{"compound": "chalcopyrite BeGeP₂", "method": "r2SCAN+rVV10", "shear modulus [GPa]": 71, "Young's modulus [GPa]": 170}
{"compound": "YScSb", "space_group": "P4/nmm, #129", "method": "r2SCAN+rVV10", "remark": "the magnetic order is undecided", "largest atomic moment [μB]": 0.29, "magnetisation [T]": 0.05, "size of the spin polarisation at Fermi level [%]": 24, "lead of parallel spins over the best other order [meV per magnetic atom]": 1}